First-principles data

Within rev-vdW-DF2, an ordered monolayer of the alcohol C18H38O (R-OH → RO* + H*, R = octadecyl, H* on a surface anion) on bare α-Al2O3(0001) (3.41 molecules per nm², 2 per cell) (remark: this kind of calculation missed its lab check) is found to have a ML thickness (top atom of uncoated substrate to top atom of film, leaving out H) of 15.1 angstrom. An ordered monolayer of the phosphonic acid C18H39O3P (R-PO(OH)2 → RPO3* + H2, R = octadecyl) on unfunctionalized TiN(100) (Γ = 3.74 molecules nm⁻², 1/cell) was studied in rev-vdW-DF2 (remark: this kind of calculation missed its lab check), where its ML thickness (top atom of uncoated substrate to top atom of film, leaving out H) equals 18.4 angstrom. An ordered monolayer of the thiol C10H5F17S (R-SH → RS* + ½ H2, R = 1H,1H,2H,2H-perfluorodecyl) on clean Cu(100) (Γ = 2.25 molecules nm⁻², 1/cell) was studied in rev-vdW-DF2 (remark: this kind of calculation missed its lab check; without the metal adatoms that real thiolates bind), where its ML thickness (top atom of uncoated substrate to top atom of film, leaving out H) equals 10.5 angstrom. An ordered monolayer of the alcohol C4H10O (R-OH → RO* + H*, R = butyl, H* on a surface anion) on bare monoclinic WO3(001) substrate (Γ = 1.84 molecules nm⁻², 1/cell) was studied in rev-vdW-DF2 (remark: this kind of calculation missed its lab check; protons moved, so the layer isn't quite the equation's product), where its ML thickness (top atom of uncoated substrate to top atom of film, leaving out H) equals 2.9 angstrom. An ordered monolayer of the silanetriol C12H28O3Si (O-H* + R-Si(OH)3 → O-Si(OH)2R* + H2O, R = dodecyl) on (101)-oriented α-cristobalite SiO2 with 4.9 × 10¹⁴ single ≡Si-OH groups per cm² (Γ = 2.45 molecules nm⁻², 1/cell) was studied in rev-vdW-DF2 (remark: this kind of calculation missed its lab check; the silanes aren't cross-linked), where its ML thickness (top atom of uncoated substrate to top atom of film, leaving out H) equals 8.5 angstrom. Within rev-vdW-DF2, an ordered monolayer of the thiol C2H6S (R-SH → RS* + ½ H2, R = ethyl) on clean Co(0001) (Γ = 5.44 molecules nm⁻², 2/cell) (remark: this kind of calculation missed its lab check) is found to have a ML thickness (top atom of uncoated substrate to top atom of film, leaving out H) of 4.3 angstrom. Within rev-vdW-DF2, an ordered monolayer of the alcohol C18H38O (R-OH → RO* + ½ H2, R = octadecyl) on clean Mo(110) (Γ = 3.58 molecules nm⁻², 1/cell) (remark: this kind of calculation missed its lab check) is found to have a ML thickness (top atom of uncoated substrate to top atom of film, leaving out H) of 16.1 angstrom. An ordered monolayer of the thiol C11H22S (R-SH → RS* + H*, R = undec-10-enyl, H* on a surface anion) on bare monoclinic HfO2(-111) substrate (Γ = 2.29 molecules nm⁻², 1/cell) was studied in rev-vdW-DF2 (remark: this kind of calculation missed its lab check), where its ML thickness (top atom of uncoated substrate to top atom of film, leaving out H) equals 6.3 angstrom. Within rev-vdW-DF2, an ordered monolayer of the phosphonic acid C18H39O3P (R-PO(OH)2 → RPO3* + H2, R = octadecyl) on bare W(110) (3.54 molecules per nm², 1 per cell) (remark: this kind of calculation missed its lab check) is found to have a ML thickness (top atom of uncoated substrate to top atom of film, leaving out H) of 17.3 angstrom. Within rev-vdW-DF2, an ordered monolayer of the carboxylic acid C7H5F9O2 (R-COOH → RCOO* + H*, R = 1H,1H,2H,2H-perfluorohexyl, H* on a surface anion) on unfunctionalized Cu2O(111) (Γ = 3.23 molecules nm⁻², 1/cell) (remark: this kind of calculation missed its lab check; a non-stoichiometric surface may be more stable; protons moved, so the layer isn't quite the equation's product; includes a rearrangement of the surface) is found to have a ML thickness (top atom of uncoated substrate to top atom of film, leaving out H) of 9.2 angstrom. An ordered monolayer of the phosphonic acid C4H11O3P (R-PO(OH)2 → RPO3H* + H*, R = butyl, H* on a surface anion) on bare wurtzite ZnO(10-10) (Γ = 2.98 molecules nm⁻², 1/cell) was studied in rev-vdW-DF2 (remark: this kind of calculation missed its lab check), where its ML thickness (top atom of uncoated substrate to top atom of film, leaving out H) equals 6.0 angstrom. An ordered monolayer of the thiol C4H10S (R-SH → RS* + ½ H2, R = butyl) on clean Ta(110) (Γ = 3.72 molecules nm⁻², 2/cell) was studied in rev-vdW-DF2 (remark: this kind of calculation missed its lab check), where its ML thickness (top atom of uncoated substrate to top atom of film, leaving out H) equals 5.9 angstrom. An ordered monolayer of the phosphonic acid C10H6F17O3P (R-PO(OH)2 → RPO3H* + H*, R = 1H,1H,2H,2H-perfluorodecyl, H* on a surface anion) on bare monoclinic ZrO2(-111) substrate (Γ = 2.25 molecules nm⁻², 1/cell) was studied in rev-vdW-DF2 (remark: this kind of calculation missed its lab check; protons moved, so the layer isn't quite the equation's product), where its ML thickness (top atom of uncoated substrate to top atom of film, leaving out H) equals 10.3 angstrom. An ordered monolayer of the thiol C11H24S (R-SH → RS* + H*, R = undecyl, H* on a surface anion) on adsorbate-free anatase TiO2(101) (Γ = 2.58 molecules nm⁻², 1/cell) was studied in rev-vdW-DF2 (remark: this kind of calculation missed its lab check; protons moved, so the layer isn't quite the equation's product), where its ML thickness (top atom of uncoated substrate to top atom of film, leaving out H) equals 8.2 angstrom. An ordered monolayer of the phosphonic acid C8H19O3P (R-PO(OH)2 → RPO3* + H2, R = octyl) on clean Ru(0001) (Γ = 3.97 molecules nm⁻², 1/cell) was studied in rev-vdW-DF2 (remark: this kind of calculation missed its lab check), where its ML thickness (top atom of uncoated substrate to top atom of film, leaving out H) equals 10.4 angstrom. Within rev-vdW-DF2, an ordered monolayer of the silanetriol C4H12O3Si (O-H* + R-Si(OH)3 → O-Si(OH)2R* + H2O, R = butyl) on (0001)-oriented β-Si3N4 functionalized with OH (6.0 nm⁻²) and NH (6.0 nm⁻²) (Γ = 4 molecules nm⁻², 2/cell) (remark: this kind of calculation missed its lab check; the silanes aren't cross-linked) is found to have a ML thickness (top atom of uncoated substrate to top atom of film, leaving out H) of 6.7 angstrom. Within rev-vdW-DF2, an ordered monolayer of the phosphonic acid C12H27O3P (R-PO(OH)2 → RPO3H* + ½ H2, R = dodecyl) on clean Rh(111) (Γ = 3.22 molecules nm⁻², 1/cell) (remark: this kind of calculation missed its lab check) is found to have a ML thickness (top atom of uncoated substrate to top atom of film, leaving out H) of 12.3 angstrom. Within rev-vdW-DF2, an ordered monolayer of the alkyne C14H26 (Si-H* + R-C≡CH → Si-CH=CHR*, R = dodecyl) on H-terminated Si(111) (one H per surface Si atom) (Γ = 5.21 molecules nm⁻², 2/cell) (remark: this kind of calculation missed its lab check) is found to have a ML thickness (top atom of uncoated substrate to top atom of film, leaving out H) of 14.6 angstrom.